crystal  space group  method  static dielectric constant κ
YNbO4  I41/amd  DFT-r2SCAN  12.6